First-principles data

| Formula | Symmetry | System | Functional | Laser power converter efficiency at a wavelength of 520 nm [%] | PV cell open circuit voltage under laser light (λ = 520 nm) [V] | Isc per watt of incident laser power at 520 nm [mA/W] | FF (laser, λ = 520 nm) [%] |
|---|---|---|---|---|---|---|---|
| NaInTe2 | No. 122 | light: 520, lifetime: 1, gap: HSE06, bands: semilocal | a photovoltaic cell's simulation (drift-diffusion, with HSE06's gap and AMSET on r2SCAN's bands) | 48.6 | 1.53 | 374 | 85 |
| Cs3BiTe3 | No. 198 | light: 520, lifetime: 1, gap: HSE06, bands: semilocal | a photovoltaic cell's simulation (drift-diffusion, with HSE06's gap and AMSET on r2SCAN's bands) | 41.9 | 1.33 | 390 | 81 |